{"formula": "lithium calcium aluminium fluoride", "sg": "P312", "xc": "DFT-PBE", "ΔE relative to the P-31c configuration [meV atom⁻¹]": 1.157}